First-principles data

crystal	space group	theory	remark	enthalpy of formation [eV per atom]
tetragonal Zr2ZnGa	P4/mmm, tetragonal	PBEsol	-	-0.43
HgPb3S2Se2	Pmm2	r2SCAN	-	-0.51
rhombohedral Sn2TiSiO6	R3, rhombohedral	rVV10	-	-2.35
BaPtGaSn2	I4mm	HSE06	-	-0.77
B19 VPt	Pmma, orthorhombic	SCAN	doubtful: it includes the strain energy of another functional's geometry	-0.77
rhombohedral TlAsF6	R-3, rhombohedral	PBEsol	-	-2.15
monoclinic In2Si2TeS5	Cm, monoclinic	r²SCAN+D3(BJ)	-	-0.71
rhombohedral Pb5SeTe4	R3m, rhombohedral	MS-PBEl	doubtful: it includes the strain energy of another functional's geometry	-0.25
monoclinic K2NaH2F	Cm, monoclinic	HSE06	doubtful: it includes the strain energy of another functional's geometry	-1.04
rhombohedral Na3PS3	R3m, rhombohedral	HSE06	-	-0.91
hexagonal Ta4Pt3	P6/mmm, hexagonal	r2SCAN	-	-0.52
monoclinic Ba2Al2O5	C2/m, monoclinic	PBEsol	-	-2.91
tetragonal ZnGaAlO4	I-4, tetragonal	SevenNet-0 (machine-learned potential)	-	-2.13
tetragonal Ta3NbW4	P4/mmm, tetragonal	PET-OMAD-S (machine-learned potential)	-	-0.06
tetragonal FeGa2Se4	I-4, tetragonal	PET-OMat-S (machine-learned potential)	-	-0.44
orthorhombic CoAsS	Pmn21, orthorhombic	PBEsol	-	-0.57